At the PBE+U level, EuIr3Ge7 (R-3c) shows a volume per atom of 17.7 Å³ per atom. At the PET-OMAD-S (machine-learned potential) level, CuIn (Pm-3m) shows a volume per atom of 16.7 Å³ per atom.